RuCu2Al4 in I4/mmm by MACE-MPA-0 (machine-learned potential) (remark: without LO-TO splitting) -> highest zone-center phonon 369 cm-1
RaS2 in C2/c by DFT-r2SCAN (remark: without LO-TO splitting) -> highest zone-center phonon 474 cm-1
Cu3Au-type Ni3In, +2.4% uniaxial deformation along [001] by DFT-r2SCAN (remark: without LO-TO splitting) -> highest zone-center phonon 256 cm-1
Sr3BPO3 in P63/mmc by r2SCAN+D4 (remark: without LO-TO splitting) -> highest zone-center phonon 1259 cm-1